Task: estimate the DFT (PBEsol) result for H-phase AlTi2C (remark: not checked against measurements).
Answer: resistivity–mean free path product for transport along a, constant-λ approximation 12.4 ×10⁻¹⁶ Ω m², (ρ₀λ)_c, constant mean free path 54.9 ×10⁻¹⁶ Ω m² and direction-averaged ρ₀λ product (constant mean free path approximation) 16.8 ×10⁻¹⁶ Ω m²

Q: What does transition-state theory on PBE0-D3(BJ) with Lindemann falloff give for the gas-phase reaction CH3NHCN → CH2NCN + H2 (remark: the same calculation in ωB97M-V missed its lab check on main-group rates)?
A: The log10 of the pressure-dependent rate constant in s⁻¹ at 300 °C and 100 Pa of N2 is -22.2.

Q: What does r2SCAN + a Boltzmann size-effect model give for Pt2Si (I4/mmm) ((110) single crystal, in-plane transport perpendicular to [1-11], fully diffuse surface scattering (p = 0)) (remark: not checked against measurements; its bulk resistivity comes from a calculation that missed its lab check)?
A: The electrical resistivity as a 5 nm thin film at 295 K is 19.7 micro-ohm cm, the electrical resistivity as a 10 nm thin film at 295 K is 12.3 micro-ohm cm and the electrical resistivity as a 20 nm thin film at 295 K is 8.21 micro-ohm cm.

Q: What does DFT-LDA give for wurtzite GaN with Zn on 16.7% of the cation sites and Ta on 8.33% of the cation sites (stress-free, one quasi-random Ga36Zn8Ta4N48 cell) (remark: not checked against measurements)?
A: The longitudinal wave velocity along the c axis at constant electric displacement is 7.26 km/s.

Q: What does LAK + Boltzmann transport with a constant mean free path give for Heusler SnCuRh2 (r2SCAN-optimized geometry) (remark: the same calculation in r2SCAN missed its lab check)?
A: The ordinary R_H (295 K, B → 0) is 4.23 ×10⁻¹⁰ m³/C.

Q: What does DFT (PBEsol) give for a random distribution of hafnium vacancies in HfSi2 (Cmcm) (5.9 defects per 100 lattice sites, i.e. 18% of the Hf sublattice)?
A: The density of states at the Fermi level is 0.27 states/(eV atom).

Task: estimate the DD-r2SCAN result for an Ir dopant on a Hf site in m-HfO2 (net magnetization 0 μB (q = +1), 1 μB (q = 0)) (remark: the spin is unsure; a lower electronic state was found; such values missed their lab check).
Answer: emission bandwidth at 0 K for electron capture by a center of charge +1 0.56 eV

Q: What does HSE06 hybrid DFT give for a Re dopant on a Ga site in ZnGaInO4 (P2/m) (Ga and Zn ordered in rows, charge +3, spin 1/2, about Cs symmetry, nucleus: O with 1 Re at 1.79 Å, 1 Ga at 2.07 Å and 1 Zn at 2.22 Å, 1.79 Å from the atom with the most spin, mean of 2 alike)?
A: The ¹⁷O principal hyperfine coupling constant (smallest in magnitude) is 3.18 MHz, the ¹⁷O A-tensor eigenvalue of intermediate magnitude is 5.26 MHz, the ¹⁷O HFC principal value A_ii (greatest in magnitude) is -14.3 MHz and the A_iso^core(¹⁷O) is 1.96 MHz.

Q: What does harmonic transition-state theory on r2SCAN+rVV10//rev-vdW-DF2 give for the reaction SiF2I2* → SiFI2* + F* on Si-terminated IrSi(011) (axes b < a < c) (remark: the same calculation in rev-vdW-DF2 missed its lab check on barriers; only an estimate, as no saddle converged)?
A: The log10(k_f/s⁻¹) at 200 °C is 6.5, the log10(k_f/s⁻¹) at 300 °C is 7.7, the log10(k_f/s⁻¹) at 400 °C is 8.4, the log10(k_rev/s⁻¹) at 300 °C, per site at unit coverages is -9.0 and the log10 of the reactive uptake coefficient per gas-surface collision at T = 300 °C is -3.5.

Q: What does r2SCAN-D4//ωB97X-D3(BJ) give for gaseous W(iPr)F5 (name: pentafluoro(isopropyl)tungsten) (remark: not checked against measurements; DFT may falsely share the charge between the ion's pieces)?
A: The AIE (cation is a loosely bound fragment complex) is 8.94 eV.

Q: What does PBEsol on HSE06 geometries give for P on Si's site next to interstitial O in beta-Si3N4 (P63/m) (charge 0, spin 1/2, about Cs symmetry, nucleus: Si with 4 N at 1.73 to 1.74 Å, 3.35 Å from the atom with the most spin, mean of 2 alike) (remark: the isotropic part lacks core polarization)?
A: The isotropic hyperfine constant a(²⁹Si) is 3.10 MHz and the axial component b of the ²⁹Si hyperfine tensor (A∥ = a + 2b) is -0.56 MHz.

Q: What does LAK on r2SCAN geometries give for an O atom (neighbours Ga at 1.83 Å (which has 3 O), Ga at 1.86 Å (4 O), Zn at 1.98 Å (4 O); 3.03 Å from the defect) at an O vacancy holding two H (charge +1; as H2; the missing O was bonded to 3 Ga; nearest metals Ga at 1.9 Å, Ga at 2.4 Å, Ga at 2.8 Å, Ga at 3.0 Å and Ga at 3.2 Å) in amorphous In-Ga-Zn oxide (In:Ga:Zn = 1:4:1) (remark: not checked against measurements; a learned potential made the glass; this form is never the stable one in HSE06)?
A: The ¹⁷O isotropic hyperfine coupling constant is -61.9 MHz, the principal ¹⁷O hyperfine coupling constant of smallest magnitude is -50.8 MHz, the principal ¹⁷O HFCC (middle in magnitude) is -51.3 MHz and the largest-magnitude principal component of the oxygen-17 hyperfine interaction is -83.6 MHz.

Q: What does r2SCAN-D4//ωB97X-D3(BJ) give for the gas-phase dissociative electron attachment e⁻ + SiH3Ph → SiH2Ph⁻ + H (remark: not checked against measurements)?
A: The reaction threshold energy from thermochemistry at 0 K is 2.23 eV.

Q: What does PBEsol ΔSCF on r2SCAN+rVV10 geometries give for a C atom (in a molecule with no bond to the surface; bonded to 3 H and O; one of 3 alike) of intact adsorbed SiPh(OMe)3 on amorphous SiO2 with a surface OH density of 4.1 nm⁻² (coverage = 0.69/nm2) (remark: its lab check passed, but had no case like this; one small patch, and a learned potential made the glass; the surface is metastable, as it has a lower form)?
A: The binding energy E_b of the carbon 1s level with respect to the vacuum level of the surface without adsorbates (calibrated to one measured line) is 292.10 eV.

Q: What does ωB97M-V//ωB97X-D3(BJ) give for the Cl⁻ + PtCl(CO)2⁺ ion-pair channel of gas-phase PtCl2(CO)2 under electron impact (remark: not checked against measurements)?
A: The reaction threshold energy from thermochemistry at 0 K is 8.16 eV.

Task: estimate the LAK on r2SCAN geometries result for an O atom (bonded to 3 In; 3.49 Å from the defect) at interstitial H (charge -1; as a hydroxyl; nearest metals In at 2.5 Å, Zn at 2.5 Å, In at 2.9 Å, Zn at 3.0 Å and In at 3.2 Å) in amorphous In-Ga-Zn oxide (In:Ga:Zn = 2:2:1) (remark: such values missed their lab check; a learned potential made the glass; metals trap two of the electrons, and in HSE06 such forms are almost never as stable as charge +1; includes a lasting rearrangement of the glass).
Answer: oxygen-17 quadrupolar coupling C_Q 5.05 MHz